{"formula": "Ti7TaN8", "sg": "Fm-3m", "xc": "r2SCAN meta-GGA", "highest phonon frequency [cm-1]": 628, "mean phonon frequency [cm-1]": 378, "Debye temperature of the mean phonon frequency [K]": 726, "widest phonon gap [cm-1]": 215, "zero point energy [meV/atom]": 70.4, "isochoric specific heat at 298 K [J/(g K)]": 0.474}
{"formula": "CsS8Sc5", "sg": "No. 12", "xc": "r2SCAN meta-GGA", "highest phonon frequency [cm-1]": 399, "highest longitudinal phonon frequency at gamma [cm-1]": 399, "mean phonon frequency [cm-1]": 215, "Debye temperature of the mean phonon frequency [K]": 412, "widest phonon gap [cm-1]": 0, "zero point energy [meV/atom]": 39.9}
{"formula": "Gd3InO6", "sg": "No. 148", "xc": "r2SCAN meta-GGA", "highest phonon frequency [cm-1]": 613, "mean phonon frequency [cm-1]": 294, "Debye temperature of the mean phonon frequency [K]": 564, "widest phonon gap [cm-1]": 10, "zero point energy [meV/atom]": 54.6, "isochoric specific heat at 298 K [J/(g K)]": 0.302}
{"formula": "Ba4Nb2O12W", "sg": "No. 160", "xc": "r2SCAN meta-GGA", "highest phonon frequency [cm-1]": 877, "highest longitudinal phonon frequency at gamma [cm-1]": 877, "mean phonon frequency [cm-1]": 313, "Debye temperature of the mean phonon frequency [K]": 600, "widest phonon gap [cm-1]": 31, "zero point energy [meV/atom]": 58.2}
{"formula": "LaScSe6Y2", "sg": "No. 146", "xc": "r2SCAN+rVV10", "highest phonon frequency [cm-1]": 268, "highest longitudinal phonon frequency at gamma [cm-1]": 268, "mean phonon frequency [cm-1]": 135, "Debye temperature of the mean phonon frequency [K]": 259, "widest phonon gap [cm-1]": 0, "zero point energy [meV/atom]": 25.1}
{"formula": "AlCu2GaTe4", "sg": "No. 121", "xc": "r2SCAN+rVV10", "highest phonon frequency [cm-1]": 333, "highest longitudinal phonon frequency at gamma [cm-1]": 333, "mean phonon frequency [cm-1]": 147, "Debye temperature of the mean phonon frequency [K]": 282, "widest phonon gap [cm-1]": 77, "zero point energy [meV/atom]": 27.3}
{"formula": "AsB3O6", "sg": "No. 5", "xc": "r2SCAN meta-GGA", "highest phonon frequency [cm-1]": 1541, "highest longitudinal phonon frequency at gamma [cm-1]": 1541, "mean phonon frequency [cm-1]": 623, "Debye temperature of the mean phonon frequency [K]": 1195, "widest phonon gap [cm-1]": 97, "zero point energy [meV/atom]": 115.9}
{"formula": "NaNd2O6Ru", "sg": "No. 14", "xc": "r2SCAN meta-GGA", "highest phonon frequency [cm-1]": 685, "mean phonon frequency [cm-1]": 325, "Debye temperature of the mean phonon frequency [K]": 623, "widest phonon gap [cm-1]": 21, "zero point energy [meV/atom]": 60.4, "isochoric specific heat at 298 K [J/(g K)]": 0.390}
{"formula": "Bi4Mg5Sr", "sg": "No. 164", "xc": "r2SCAN+rVV10", "highest phonon frequency [cm-1]": 275, "highest longitudinal phonon frequency at gamma [cm-1]": 243, "mean phonon frequency [cm-1]": 133, "Debye temperature of the mean phonon frequency [K]": 256, "widest phonon gap [cm-1]": 0, "zero point energy [meV/atom]": 24.8}
{"formula": "Ga2Mg2S2Se3", "sg": "No. 164", "xc": "r2SCAN+rVV10", "highest phonon frequency [cm-1]": 454, "mean phonon frequency [cm-1]": 194, "Debye temperature of the mean phonon frequency [K]": 373, "widest phonon gap [cm-1]": 73, "zero point energy [meV/atom]": 36.2, "isochoric specific heat at 298 K [J/(g K)]": 0.421}
{"formula": "LaCrO4", "sg": "P21/c", "xc": "r2SCAN+U", "highest phonon frequency [cm-1]": 932, "highest longitudinal phonon frequency at gamma [cm-1]": 908, "mean phonon frequency [cm-1]": 359, "Debye temperature of the mean phonon frequency [K]": 689, "widest phonon gap [cm-1]": 213, "zero point energy [meV/atom]": 66.8}
{"formula": "Ag2GeO6Te", "sg": "No. 146", "xc": "r2SCAN meta-GGA", "highest phonon frequency [cm-1]": 702, "highest longitudinal phonon frequency at gamma [cm-1]": 699, "mean phonon frequency [cm-1]": 346, "Debye temperature of the mean phonon frequency [K]": 664, "widest phonon gap [cm-1]": 52, "zero point energy [meV/atom]": 64.4}